{"formula": "BaCaTc2O6", "sg": "R3", "xc": "r2SCAN meta-GGA", "formation energy [eV/atom]": -2.37}
{"formula": "Fe3VSeS3", "sg": "Cc", "xc": "r²SCAN+D4", "formation energy [eV/atom]": -0.66}
{"formula": "NiScGa2S5", "sg": "R3m", "xc": "r²SCAN+rVV10", "formation energy [eV/atom]": -1.10}
{"formula": "NiScSe", "sg": "P4/nmm", "xc": "r²SCAN+rVV10", "formation energy [eV/atom]": -1.05}
{"formula": "Ba2FeCrO5", "sg": "Pmma", "xc": "r²SCAN+U", "formation energy [eV/atom]": -2.50}
{"formula": "SnNb2O5", "sg": "P21/c", "xc": "r²SCAN+rVV10", "formation energy [eV/atom]": -2.51}
{"formula": "TcAs4", "sg": "P-1", "xc": "HSE06 hybrid DFT", "formation energy [eV/atom]": -0.24}
{"formula": "KNdF4", "sg": "Pnma", "xc": "r²SCAN0", "formation energy [eV/atom]": -4.11}
{"formula": "Mn12As3PTe6", "sg": "Cm", "xc": "r²SCAN+rVV10", "formation energy [eV/atom]": -0.50}
{"formula": "RhV2O5", "sg": "C2/c", "xc": "r²SCAN+U", "formation energy [eV/atom]": -2.04}
{"formula": "CoSiTe4", "sg": "P2/m", "xc": "r²SCAN+rVV10", "formation energy [eV/atom]": -0.09}
{"formula": "CaPtOF2", "sg": "Pmn21", "xc": "r2SCAN meta-GGA", "formation energy [eV/atom]": -2.66}